Computed values

DFT-r2SCAN predicts that HfBa5N4F2 (Amm2) has an elastic constant (C11) of 93.9 GPa, an elastic constant (C12) of 46.1 GPa, an elastic constant (C13) of 37.9 GPa, an elastic constant (C22) of 78.8 GPa, an elastic constant (C23) of 40.6 GPa and an elastic constant (C33) of 119 GPa.